Calculations on the N-for-O substitution in amorphous In-Zn oxide with 1 In to every 3 Zn (site: O, original first shell: 3 Zn at 1.95/2.00/2.03 Å + 1 In at 2.05 Å) with HSE06 hybrid DFT (remark: a learned potential made the glass; not checked against measurements, and a related check on crystals missed; a single hole may be bound too weakly; one site in one model) yield an effective Hubbard correlation energy U of the defect of -0.48 eV. With HSE06 hybrid DFT, we obtain for oxygen vacancy near the a-Al2O3/a-InGaZnO4 interface (a-InGaZnO4 side, 5.1 Å from interface 1, local coordination 2 Ga + 2 Zn) (remark: one site in one model; includes a wider rearrangement of the stack; not converged with the cell's size; a lower structure may be missing; this method missed its lab check) a Hubbard U of the defect level, U_eff, with q = +1 as the middle charge state of -1.56 eV.